Simulation summary

compound; space group; case; theory; calculated direct band gap [eV]
NaSrSCl; R3m; -; HSE; 4.325
ZnInGaSnN4; Pm; -; HSE; 0.714
LiScAlBiO6; R3; [1-100] axis strained by +3%, remaining dimensions unchanged; SOGGA; 1.297
ZrSn2GeO8; I-4; -; HSE; 4.086
HgInAlTe4; I-4; -; SCAN; 0.923
LaYTa2O8; P2; -1.2% biaxial strain in the (001) plane; DD-RSH-CAM; 7.126
Ti2ZrNi4Sb4; I-42m; [100]–[001] shear strain: +1.5%; EV93; 1.058
Sn3Pb5O12; P1; (001) in-plane biaxial strain of +1%, no out-of-plane cell relaxation; r²SCAN; 1.210
In2Al2AsSb3; P3m1; -; LAK; 0.188
Ba4Ge3O10; I4/mmm; [110] axis strained uniaxially by +0.75%; r²SCAN; 1.254
SnNbAsO6; P312; -; GGA-PBEsol; 1.546
BaCN2; R-3m; (0001) in-plane biaxial strain of +1%, no out-of-plane cell relaxation; rSCAN; 4.097